{"formula": "orthorhombic TiSnO4", "sg": "Cmmm", "xc": "r2SCAN meta-GGA", "magnetization M [μB/atom]": 0.00}
{"formula": "tetragonal Si2CTe", "sg": "P-421m", "xc": "r2SCAN meta-GGA", "magnetization M [μB/atom]": 0.00}
{"formula": "cubic KMoO3", "sg": "Pm-3m", "xc": "r2SCAN meta-GGA", "remark": "the magnetic order is undecided", "magnetization M [μB/atom]": 0.03}
{"formula": "rhombohedral InGa3O6", "sg": "R3", "xc": "r2SCAN meta-GGA", "magnetization M [μB/atom]": 0.00}
{"formula": "monoclinic CuSi4O8N2Cl", "sg": "P21/m", "xc": "r2SCAN+rVV10", "magnetization M [μB/atom]": 0.00}
{"formula": "CaHf3N4", "sg": "Pm-3m", "xc": "r2SCAN meta-GGA", "magnetization M [μB/atom]": 0.00}
{"formula": "trigonal ScIr2O6", "sg": "P-31m", "xc": "r2SCAN meta-GGA", "magnetization M [μB/atom]": 0.00}
{"formula": "trigonal NaTiWCo2As3", "sg": "P3m1", "xc": "r2SCAN meta-GGA", "magnetization M [μB/atom]": 0.00}
{"formula": "tetragonal Ti8ON4", "sg": "P-4m2", "xc": "r2SCAN meta-GGA", "magnetization M [μB/atom]": 0.00}
{"formula": "rock-salt TbTe", "xc": "r2SCAN+rVV10", "remark": "4f moments left out", "magnetization M [μB/atom]": 0.00}
{"formula": "orthorhombic Y2SiO5", "sg": "Pnma", "xc": "r2SCAN meta-GGA", "magnetization M [μB/atom]": 0.00}
{"formula": "rhombohedral Ga4HfSe6", "sg": "R-3m", "xc": "r2SCAN+D4", "magnetization M [μB/atom]": 0.00}
{"formula": "Ra2HfTiO6", "sg": "Fm-3m", "xc": "HSE06 hybrid DFT", "magnetization M [μB/atom]": 0.00}
{"formula": "Ba3FeMo2O9", "sg": "P4/mmm", "xc": "r2SCAN meta-GGA", "magnetization M [μB/atom]": 0.00}
{"formula": "cubic Mg3GaO", "sg": "Pm-3m", "xc": "DFT (PBEsol)", "magnetization M [μB/atom]": 0.00}
{"formula": "monoclinic Mg(VO)2(PO4)2", "sg": "P21/c", "xc": "r2SCAN+U", "magnetization M [μB/atom]": 0.00}
{"formula": "TlGeTaO5", "sg": "C2/c", "xc": "r2SCAN meta-GGA", "magnetization M [μB/atom]": 0.00}
{"formula": "SbTe3", "sg": "Im-3m", "xc": "r2SCAN+rVV10", "magnetization M [μB/atom]": 0.00}
{"formula": "monoclinic RbGaTe2", "sg": "C2/c", "xc": "r2SCAN+rVV10", "magnetization M [μB/atom]": 0.00}
{"formula": "SmNiBC", "sg": "P4/nmm", "xc": "r2SCAN meta-GGA", "remark": "4f moments left out", "magnetization M [μB/atom]": 0.00}
{"formula": "orthorhombic La2NiGe6", "sg": "Cmce", "xc": "r2SCAN meta-GGA", "magnetization M [μB/atom]": 0.00}
{"formula": "Be2AlPN4", "sg": "I-42m", "xc": "HSE06 hybrid DFT", "magnetization M [μB/atom]": 0.00}
{"formula": "AgInSi2Sb4", "sg": "I-42m", "xc": "r2SCAN+rVV10", "magnetization M [μB/atom]": 0.00}
{"formula": "suredaite (PbSnS3)", "xc": "r2SCAN+rVV10", "magnetization M [μB/atom]": 0.00}
{"formula": "CuTiO3", "sg": "Cm", "xc": "r2SCAN+U", "magnetization M [μB/atom]": 0.00}
{"formula": "orthorhombic Ac2Po3S2", "sg": "Cmcm", "xc": "r2SCAN meta-GGA", "magnetization M [μB/atom]": 0.00}
{"formula": "trigonal As2Te", "sg": "P-3m1", "xc": "r2SCAN+D4", "magnetization M [μB/atom]": 0.00}
{"formula": "hexagonal Nd(OH)3", "sg": "P63/m", "xc": "r2SCAN+rVV10", "remark": "4f moments left out", "magnetization M [μB/atom]": 0.00}
{"formula": "Nb6PbTe", "sg": "P4/nmm", "xc": "r2SCAN+rVV10", "magnetization M [μB/atom]": 0.00}
{"formula": "tetragonal NiZnSi", "sg": "P4/nmm", "xc": "r2SCAN meta-GGA", "magnetization M [μB/atom]": 0.00}
{"formula": "tetragonal CaYSe2", "sg": "P4/mmm", "xc": "r2SCAN meta-GGA", "magnetization M [μB/atom]": 0.00}
{"formula": "tetragonal CsBaSb", "sg": "P4/nmm", "xc": "r2SCAN meta-GGA", "magnetization M [μB/atom]": 0.00}